According to r2SCAN, the (11-20) surface of TiVMo2N4 (P-6m2) (5.6 Å film) has a density of states within about 0.2 eV of the Fermi level of 0.631 states/eV per atom. According to HISS+SOC, a (100) slab of AgAuSc (≈9-Å-thick layer) has a density of states within about 0.2 eV of the Fermi level of 0.373 states/eV per atom. According to HISS, ordered NbW0.8Mo0.2 (P4/mmm) has a density of states within about 0.2 eV of the Fermi level of 0.646 states/eV per atom. At the r2SCAN level, the (100) surface of WZnAl2 (I-4m2) (9.2 Å film) shows a density of states within about 0.2 eV of the Fermi level of 0.392 states/eV per atom. At the PBEsol level, the (010) face of VTi3C2N2 (C2/m) (7.5-Å-thick slab) (remark: doubtful: the average over energy may be far from the value at the Fermi level itself, and can even change the other way) shows a density of states within about 0.2 eV of the Fermi level of 0.475 states/eV per atom. According to HSE06, the (010) face of ZnPtSr2 (P2_1/m) (6.6-Å-thick slab) has a density of states within about 0.2 eV of the Fermi level of 0.372 states/eV per atom. According to PBEsol, the (101) face of Ti5Te4 (I4/m) (3.4-Å-thick slab) has a density of states within about 0.2 eV of the Fermi level of 0.973 states/eV per atom. According to PBEsol, the (101) face of Ga4V2Sc (I4/mmm) (16.0-Å-thick slab) has a density of states within about 0.2 eV of the Fermi level of 0.751 states/eV per atom. At the rVV10 level, a two-dimensional structure of TlOsOCl4 (C2/m) (layer number N = 1) (remark: doubtful) shows a density of states within about 0.2 eV of the Fermi level of 0.581 states/eV per atom. At the HSE06 level, a (110) film of MnAu8Cu2 (about 8 Å thick (on the ordered crystal's own axes)) shows a density of states within about 0.2 eV of the Fermi level of 0.263 states/eV per atom, a spin polarisation near the Fermi level of -3.10 % and a largest spin moment on one atom of 4.521 μB. At the PBEsol level, the (110) face of orthorhombic Mo2C (7.4-Å-thick slab) shows a density of states within about 0.2 eV of the Fermi level of 0.734 states/eV per atom. At the PBEsol level, the (10-10) surface of Ni7Cu2 (P-62m) (5.9 Å film) shows a density of states within about 0.2 eV of the Fermi level of 1.639 states/eV per atom, a spin polarisation near the Fermi level of -77.34 % and a largest spin moment on one atom of 0.787 μB.